First-principles data

compound & system & functional & boron–nitrogen separation along the bond to the leaving group [angstrom] & magnitude of the unstable-mode frequency [cm^-1] & B···O distance for the bond being formed [angstrom] & angle of the bond being formed to the leaving-group bond [deg] \\
\hline
first transition state in the aqueous cleavage of the B-N bond of B(NH2)2-NHB(NH2)2 (a cluster model of boron nitride) by H3PO4 & 3 further explicit waters, etchant at 1 mol/L, associative path; at this point: B-O forms and H transfer & B3LYP-D4/C-PCM & 1.432 & 188 & 2.114 & 101 \\